DFT results

## TaNbNi2Al4 in Cm
PET-OMat-S (machine-learned potential) results
lowest zone-center optical phonon frequency (negative if imaginary): 73.33 cm⁻¹

## Cr2Ta2C3 in C2/m
GGA-PBEsol results
lowest zone-center optical phonon frequency (negative if imaginary): 134.0 cm⁻¹

## HgZn4S3Se2 in Imm2
GGA-PBEsol results
lowest zone-center optical phonon frequency (negative if imaginary): 31.50 cm⁻¹

## Ba2AuN in R-3m
MACE-MPA-0+D3(BJ) (machine-learned potential) results
lowest zone-center optical phonon frequency (negative if imaginary): 58.37 cm⁻¹

## LaNiCuGa in R3m
GGA-PBEsol results
lowest zone-center optical phonon frequency (negative if imaginary): 85.77 cm⁻¹

## Au3Ag4 in C2/m
PET-OMat-S (machine-learned potential) results
lowest zone-center optical phonon frequency (negative if imaginary): 20.36 cm⁻¹

## BaNiSb in P2_13
GGA-PBEsol results
lowest zone-center optical phonon frequency (negative if imaginary): 45.75 cm⁻¹

## BaGeP2 in I-42d
PET-OMAD-S (machine-learned potential) results
lowest zone-center optical phonon frequency (negative if imaginary): 66.14 cm⁻¹